formula	system	method	remark	thermodynamic charge-state transition energy (+2/+1) measured from the valence band top of 4H-SiC [eV]	+2/+1 transition level below the CBM of 4H-SiC [eV]	(+2/+1) charge transition level above the VBM of amorphous SiO2 [eV]	(+2/+1) charge transition level below the CBM of amorphous SiO2 [eV]	thermodynamic charge-state transition energy (+1/0) measured from the valence band top of 4H-SiC [eV]	+1/0 transition level below the CBM of 4H-SiC [eV]
C on Si's site near the interface of nitrided SiO2 on the polar faces of 4H-SiC	5.8 Å into the 4H-SiC from interface 1, the Si face, (0001), of 4H-SiC against nitrided SiO2, at a site bonded to 4 C	hybrid DFT (HSE06)	one site in one model; one charge is only metastable; this method missed its lab check	-0.37	3.50	2.12	5.35	-0.11	3.24